At the r²SCAN+rVV10 level, the 193Ir Mössbauer parameters of Ba8IrAg2 (space group C2/m, No. 12) shows an isomer shift at Ir nuclei with respect to a metallic Ir absorber of 3.34 mm/s. At the r²SCAN level, the 193Ir Mössbauer spectrum of MgNbCoIr (space group F-43m) shows an isomer shift at Ir nuclei with respect to a metallic Ir absorber of 1.66 mm/s. At the r²SCAN level, the 193Ir Mössbauer parameters of PdIrVS4 (space group Imma, No. 74) shows an isomer shift at Ir nuclei with respect to a metallic Ir absorber of -0.60 mm/s. According to r²SCAN, the 193Ir Mössbauer parameters of NiIr2Zn8 (space group Immm, No. 71) has an isomer shift at Ir nuclei with respect to a metallic Ir absorber of 0.02 mm/s. According to r²SCAN, the 193Ir Mössbauer spectrum of Y2ZrIr2 (space group Immm) has an isomer shift at Ir nuclei with respect to a metallic Ir absorber of 2.15 mm/s. At the r²SCAN level, the 193Ir Mössbauer parameters of CaLa3Ir2 (space group Ibam, No. 72) shows an isomer shift at Ir nuclei with respect to a metallic Ir absorber of 3.06 mm/s. At the r²SCAN level, the 193Ir Mössbauer spectrum of BaMg2IrGe (space group P4/mmm) shows an isomer shift at Ir nuclei with respect to a metallic Ir absorber of 0.37 mm/s. At the r²SCAN level, the 193Ir Mössbauer spectrum of ScIrZn (space group Cmcm) shows an isomer shift at Ir nuclei with respect to a metallic Ir absorber of 1.17 mm/s. According to r²SCAN, the 193Ir Mössbauer parameters of La8RuRh2Ir (space group P2/m, No. 10) has an isomer shift at Ir nuclei with respect to a metallic Ir absorber of 3.70 mm/s. At the r²SCAN level, the 193Ir Mössbauer parameters of Li2IrPdN (space group P4/mmm, No. 123) shows an isomer shift at Ir nuclei with respect to a metallic Ir absorber of 0.91 mm/s. At the r²SCAN level, the 193Ir Mössbauer parameters of Zr2Fe2RhIrAl2 (space group P-4m2, No. 115) shows an isomer shift at Ir nuclei with respect to a metallic Ir absorber of 0.80 mm/s. According to r²SCAN, the 193Ir Mössbauer parameters of Fe3Ir (space group P2/m, No. 10) has an isomer shift at Ir nuclei with respect to a metallic Ir absorber of 0.88 mm/s. According to r²SCAN, the 193Ir Mössbauer spectrum of Ni2Ir (space group P-3m1) has an isomer shift at Ir nuclei with respect to a metallic Ir absorber of 0.83 mm/s. At the r²SCAN level, the 193Ir Mössbauer spectrum of CaIr2Al2 (space group P4/mbm) shows an isomer shift at Ir nuclei with respect to a metallic Ir absorber of 0.40 mm/s. At the r²SCAN level, the 193Ir Mössbauer parameters of La12Ir6Sn (space group Im-3, No. 204) shows an isomer shift at Ir nuclei with respect to a metallic Ir absorber of 2.65 mm/s. According to r²SCAN, the 193Ir Mössbauer parameters of Mn2IrGa (space group P4/mmm, No. 123) has an isomer shift at Ir nuclei with respect to a metallic Ir absorber of 0.27 mm/s. According to r²SCAN+rVV10, the 193Ir Mössbauer spectrum of La2IrTe (space group R3m) has an isomer shift at Ir nuclei with respect to a metallic Ir absorber of 3.58 mm/s. At the r²SCAN level, the 193Ir Mössbauer parameters of Sr4AlIrO8 (space group P21/c, No. 14) shows an isomer shift at Ir nuclei with respect to a metallic Ir absorber of -0.14 mm/s. According to r²SCAN+rVV10, the 193Ir Mössbauer parameters of IrBrCl2 (space group C2/m, No. 12) has an isomer shift at Ir nuclei with respect to a metallic Ir absorber of -1.72 mm/s. According to r²SCAN, the 193Ir Mössbauer parameters of Tm3Ir (space group Pnma, No. 62) has an isomer shift at Ir nuclei with respect to a metallic Ir absorber of 2.76 mm/s. At the r²SCAN level, the 193Ir Mössbauer parameters of SrIrIn5 (space group P4/mmm, No. 123) shows an isomer shift at Ir nuclei with respect to a metallic Ir absorber of -0.62 mm/s. According to r²SCAN, the 193Ir Mössbauer parameters of LaNiIr2 (space group R-3m, No. 166) has an isomer shift at Ir nuclei with respect to a metallic Ir absorber of 1.30 mm/s. According to r²SCAN, the 193Ir Mössbauer parameters of Ti3Nb3Ir2 (space group R32, No. 155) has an isomer shift at Ir nuclei with respect to a metallic Ir absorber of 1.90 mm/s. According to r²SCAN, the 193Ir Mössbauer parameters of LaYIr2B2N2 (space group P4mm, No. 99) has an isomer shift at Ir nuclei with respect to a metallic Ir absorber of 0.74 mm/s. At the r²SCAN level, the 193Ir Mössbauer parameters of WFeRuIr (space group Pmmm, No. 47) shows an isomer shift at Ir nuclei with respect to a metallic Ir absorber of 1.11 mm/s. At the r²SCAN level, the 193Ir Mössbauer spectrum of Mg2IrCu3 (space group R-3m) shows an isomer shift at Ir nuclei with respect to a metallic Ir absorber of 0.48 mm/s. At the r²SCAN level, the 193Ir Mössbauer parameters of MoFe4Ir (space group F-43m, No. 216) shows an isomer shift at Ir nuclei with respect to a metallic Ir absorber of 0.25 mm/s and a quadrupole splitting ΔEQ of Ir of 0.00 mm/s. According to r²SCAN, the 193Ir Mössbauer parameters of HfTiIr (space group Imma, No. 74) has an isomer shift at Ir nuclei with respect to a metallic Ir absorber of 1.61 mm/s. At the r²SCAN level, the 193Ir Mössbauer spectrum of MgIr2Al (space group P4/mmm) shows an isomer shift at Ir nuclei with respect to a metallic Ir absorber of -0.38 mm/s. At the r²SCAN level, the 193Ir Mössbauer parameters of La4Ir2Pt (space group I-42d, No. 122) shows an isomer shift at Ir nuclei with respect to a metallic Ir absorber of 2.94 mm/s. According to r²SCAN, the 193Ir Mössbauer parameters of Sc2IrGe3 (space group Cm, No. 8) has an isomer shift at Ir nuclei with respect to a metallic Ir absorber of 0.43 mm/s. According to r²SCAN, the 193Ir Mössbauer parameters of Ir4Al (space group I4/m, No. 87) has an isomer shift at Ir nuclei with respect to a metallic Ir absorber of -0.01 mm/s.